SrAg2S2 (I4/mmm); PBEsol+D3; bulk modulus: 79 GPa
Al₅RhNi₂ (P2); SevenNet-l3i5 (machine-learned potential); bulk modulus: 147 GPa
TlAgPtF6 (P312); PBEsol; bulk modulus: 26 GPa
TaZrYO₆ (P-31c); PBEsol; bulk modulus: 158 GPa
Fe₁₅Pt (Pm-3m); MACE-MPA-0 (machine-learned potential); bulk modulus: 200 GPa
Ba2PrRuO6 (P4/mmm); MACE-MPA-0 (machine-learned potential); bulk modulus: 115 GPa
InAlPSb (P3m1); AM05; bulk modulus: 55 GPa
Ir₂Zr₃Si₄ (C2/m); PET-OMat-S (machine-learned potential); bulk modulus: 166 GPa
MnNi₃Lu₂Ge₄ (P-4m2); MACE-MPA-0 (machine-learned potential); bulk modulus: 105 GPa
ordered Mg₀.₂₅Zn₀.₇₅Se₀.₇₅Te₀.₂₅ (R3m); MACE-MPA-0 (machine-learned potential); bulk modulus: 50 GPa
ReSTe (F-43m); HSE06; bulk modulus: 83 GPa
Al₂CdO₄ (P-42m); r²SCAN; bulk modulus: 115 GPa
ordered ZrSe₁.₂₅S₀.₇₅ (Pm); rVV10; bulk modulus: 35 GPa
Al2V3Mo2 (R-3m); MACE-MPA-0 (machine-learned potential); bulk modulus: 183 GPa
FeMnSr₃O₇ (Cmmm); PBEsol; bulk modulus: 144 GPa
Ni₃Mn₂ (R-3m); MEAM (force field); bulk modulus: 161 GPa